Computed values

rev-vdW-DF2 gives decomposition of adsorbed CHNH to adsorbed CH and adsorbed NH on the Ru(0001) surface (remark: not checked against measurements) a ΔE_rxn (species adsorbed separately) of -0.98 eV.
r²SCAN+rVV10//rev-vdW-DF2 predicts that CHC_ad → C2_ad + H_ad on δ-Ni2Si (100) (Ni-terminated, axes b < a < c) (remark: not checked against measurements) has a ΔE_rxn (species adsorbed separately) of 0.30 eV.
optB88-vdW//r²SCAN+rVV10 predicts that the reaction O-H* + Hf(MeCp)2Me(OMe) → O-Hf(MeCp)2Me* + MeOH (Hf(MeCp)2Me(OMe) = methoxo(methyl)bis(methylcyclopentadienyl)hafnium) at a full inhibitor layer of butylphosphonic acid (bound by BuPO3H2 + OH* → PC4H10O3* + H2O; 3.4 per nm²) on non-crystalline SiO2 with 4.1 surface OH groups per square nanometer (lateral cell area: 1.45 nm²) (remark: not checked against measurements; a spectator ligand has slipped on or left its metal; one patch of a glass that a learned potential made; the slab has a lower form) has a ΔE_rxn (separated reactants → adsorbed products) of 1.98 eV.
RPBE//rev-vdW-DF2 gives the reaction Al(CH3)3Br* → Al(CH3)3* + Br* on Mo(110) (remark: this method puts whole depositions too far uphill; an adsorbate has partly split; a pose with a barely broken bond is lower) a ΔE_rxn (species adsorbed separately) of -0.75 eV.
RPBE//r²SCAN+rVV10 predicts that the reaction BuSH → SH* + C4H9* (BuSH = butanethiol) on bare Cu(100) (1.01 nm² cell) (remark: not checked against measurements) has a reaction energy to the adsorbed products relative to the separated reactants (annealed surface) of 0.18 eV.
RPBE//rev-vdW-DF2 gives splitting of chemisorbed SiBr3N(CH3)2 into adsorbed SiBr2N(CH3)2 and a bromine adatom on Si-terminated C54-type TiSi2(111) (remark: not checked against measurements) a ΔE_rxn (species adsorbed separately) of -0.72 eV.
RPBE//rev-vdW-DF2 predicts that the reaction Ir(hfac)(CO)2* → Ir(CF3C(O)CC(CF3)O)(CO)2* + H* on Ir(211) (hfac: hexafluoroacetylacetonate) (remark: this method puts whole depositions too far uphill) has a ΔE_rxn (species adsorbed separately) of -0.15 eV.
ωB97M-V//r²SCAN+rVV10 with a CCSD(T) cluster correction predicts that the reaction AsH3 → AsH2* + H* (opening one of the surface's Si-Si bonds) on (110)-oriented silicon terminated with one hydrogen per topmost surface atom (lateral cell area: 1.25 nm²) (remark: not checked against measurements) has a ΔE_rxn (separated reactants → adsorbed products) of 0.10 eV.
rev-vdW-DF2 gives the reaction HCN* → CN* + H* on W(110) (remark: not checked against measurements) a ΔE_rxn (species adsorbed separately) of -0.06 eV.
rev-vdW-DF2 predicts that the splitting of surface-bound HI into adsorbed hydrogen and iodine atoms on N/Ti-terminated TiN(100) (remark: not checked against measurements) has a ΔE_rxn (species adsorbed separately) of -1.23 eV.
rev-vdW-DF2 gives the loss of one H atom from adsorbed Ni(CH2CHCH2) to the Ni/Si-terminated NiSi(111) surface, leaving Ni(CH2CHCH)* and H* (remark: this method puts whole depositions too far uphill) a ΔE_rxn (species adsorbed separately) of -0.17 eV.
optB88-vdW//rev-vdW-DF2 gives the reaction CH3C(O)2CHC(CH3)O* → CH3C(O)2CHC(CH2)O* + H* on Rh(211) (remark: not checked against measurements) a ΔE_rxn (species adsorbed separately) of -0.42 eV.